crystal	symmetry	case	method	remark	formation energy [eV atom⁻¹]
orthorhombic ordered WSi₀.₅Ge₁.₅	No. 38	-	GGA-PBE	-	0.0
trigonal ordered SnMoSe₁.₅Te₂.₅	No. 156	-	MS2	doubtful: it includes the strain energy of another functional's geometry	-0.2
rhombohedral AgHfS₂	No. 160	-	revPBE	-	-0.9
MgSnO2	P4mm	-	PBEsol+D3	doubtful: it includes the strain energy of another functional's geometry	-1.8
tetragonal ordered Hf₀.₅Ti₀.₅Se₂	No. 115	-	GGA-PBE	-	-0.9
orthorhombic PbBi₂TiO₆	No. 25	-	GGA-PBEsol	-	-1.7
rhombohedral Li₄AgCl₅	No. 166	-	GGA-PBE	-	-1.6
monoclinic Mg₃Zn₄O₇	No. 8	Cm ordering, 43% unlike pairs	r2SCAN meta-GGA	-	-2.2